Within GGA-PBE, LiMn2N2F2 (Cm) (remark: not the ground state) is found to have an atomic volume of 11.6 Å³ per atom.

the hafnium tin sulfide HfSnS₄ (P3̄m1, no. 164) (+1.6% strain along [112̄0], no Poisson relaxation) was studied in HSE06@PBE, where its computed direct gap E_g,dir equals 2.619 eV.